We ran vdW-DF3-opt1 on VCoNi2Si5 in Imm2 (remark: doubtful: the average over energy may be far from the value at the Fermi level itself, and can even change the other way) and found that its DOS within ~0.2 eV of EF is 0.367 states/eV per atom.

When neutral H at an interstitial site in NbMoCr2C2 in P4mm (24-atom cell, from the pure elements) is calculated with DFT (PBEsol), the formation enthalpy is 0.0 eV.

When a neutral Mg-on-In antisite (3-fold site) in Mg2La3In4 in C2/m (36-atom cell, from the pure elements) is calculated with hybrid DFT (HSE06) (remark: doubtful: it includes the strain energy of another functional's geometry), the formation enthalpy is 1.0 eV.

We ran DFT (r2SCAN) on the CaBiS2Br(110) surface in C2/m (7.7 Å film) and found that its E_vac − E_VBM is 6.3 eV.